Q: What does HSE06@PBE give for a free-standing 2D crystal of Ga6Se5Te (Cm, monoclinic) (1-layer)?
A: The calculated smallest direct gap is 2.616 eV.

Task: estimate the DFT-PBEsol result for the (11-20) facet of Au2Bi2InSn (R3m, rhombohedral) (7.1 Å thick layer) (remark: doubtful).
Answer: density of states within about 0.2 eV of the Fermi level 0.414 states/eV per atom